Computed values

At the r2SCAN+rVV10 shifted to the HSE06 gap level, Ba2HTeF (I-4m2) shows a calculated E_onset − Eg of 0.34 eV, a direct-transition absorption onset at α = 10 × 10⁴ cm⁻¹ of 3.73 eV, an α_dir(589 nm) of 0.00 per μm and an ideal solar conversion efficiency of a 0.5 micron thick PV cell without phonon-assisted absorption of 5.0 %.